First-principles data

Within SOGGA, Pt9Mn2Mg (P4/mmm, no. 123) (remark: doubtful: it includes the strain energy of another functional's geometry) is found to have a formation energy from the elements of -0.40 eV/atom. Within mBEEF, Hg4Pb3STe6 (R3m, no. 160) (remark: doubtful: it includes the strain energy of another functional's geometry) is found to have a formation energy from the elements of -0.25 eV/atom. Within hybrid DFT (HSE06), YTeF (P6_3/mmc, no. 194) (uniaxial strain ∥ [11-20]: +2.4%) is found to have a lattice parameter a of 4.147 Å, a c-axis length of 19.58 Å, a ρ_calc of 5.274 g/cm³, a mean nearest-neighbour (NN) spacing of 2.682 Å, a d_min(Y–first shell) of 2.349 Å and a longest Y bond length in the first coordination shell of 3.024 Å. Hf2Si3C5 (I-4m2) was studied in DFT (PBEsol), where its volume per atom equals 12.3 A^3/atom. Within HSE12, CoW5 (Cmmm, no. 65) is found to have a theoretical VBM–CBM gap of 0.00 eV. MnYC2 (Cmcm, no. 63) (moments alternating up-down-up-down) was studied in DFT (r2SCAN), where its magnetic moment equals 0.00 μB per atom. Within DFT (PBEsol), InFe6Ta (P4/mmm, no. 123) is found to have a volume per atom of 12.7 A^3/atom. Hf4BC3 (Pm-3m, no. 221) was studied in SevenNet-0 (machine-learned potential), where its polycrystalline longitudinal elastic wave velocity vl equals 5.938 km s⁻¹, its transverse sound velocity vt of the polycrystalline aggregate equals 3.416 km s⁻¹ and its elastic Debye temperature θD equals 480.8 K. Pt8Sn (I4/mmm) (+1.6% biaxial strain in the (110) plane) was studied in GFN1-xTB (tight binding), where its volume per atom equals 16.7 A^3/atom. In2B4PSb5 (P3m1, no. 156) was studied in r²SCAN+rVV10, where its volume per atom equals 21.5 A^3/atom. Within DFT (r2SCAN), InLaCa2Si (I4mm, no. 107) ((001) plane strained biaxially by -1.5%) is found to have a lattice parameter a of 4.601 Å, a c-axis length of 13.72 Å, a ρ_calc of 4.138 g/cm³, a mean nearest-neighbour (NN) spacing of 2.948 Å, a d_min(In–first shell) of 2.616 Å and a longest In bond length in the first coordination shell of 2.616 Å. CdSiH6 (R-3, no. 148) was studied in DFT (r2SCAN), where its elastic modulus C33 equals 75.88 GPa, its elastic modulus C44 equals 26.74 GPa, its VRH Poisson's ratio equals 0.186, its polycrystalline longitudinal elastic wave velocity vl equals 4.142 km s⁻¹, its transverse sound velocity vt of the polycrystalline aggregate equals 2.573 km s⁻¹ and its elastic Debye temperature θD equals 399.4 K.